compound & symmetry & functional & remark & result \\
\hline
BaIO6Rh & P312, #149 & DFT-PBEsol & - & directionally averaged hole effective mass (harmonic mean) 3.028 m_e; Voigt–Reuss–Hill shear modulus 39.15 GPa; E_VRH 103.7 GPa; c11 192.3 GPa; c12 104.4 GPa \\
RbVN2 & Fd-3m & PBEsol+SOC & - & aggregate compressional wave velocity V_P 6.391 km s⁻¹; transverse elastic wave velocity in the polycrystal 3.072 km s⁻¹; Debye temperature derived from elastic moduli 396.8 K \\
Zr2STe2Se & Cm & HSE06+D3(BJ) & doubtful: it includes the strain energy of another functional's geometry & excess enthalpy over a mechanical mixture of Cm Zr2SSe3 and Cm Zr2STe3 -1.782 meV atom⁻¹ \\
Zr4AuGe & I422 & OFR2 & - & volume per atom 20 Å³/atom \\